Simulation summary

## amorphous GeS2, reaction S-S + H2 → S-H + H-S of one molecule with one S-S bond, at one 2.06 Å bond picked for a low transition state, for a low product and as typical, with the attacked S bonded to 1 S and 1 Ge, and the leaving S to 1 S and 1 Ge at an angle of 101° to the bond, with the molecule beside it, before it reacts
r2SCAN+rVV10 results
remark: a learned potential made the glass
distance from the attacked S to the leaving S: 2.06 Å
distance from the attacked S to the molecule's attacking H: 3.24 Å
distance from the molecule's attacking H to the transferred H: 0.75 Å
distance from the leaving S to the transferred H: 3.45 Å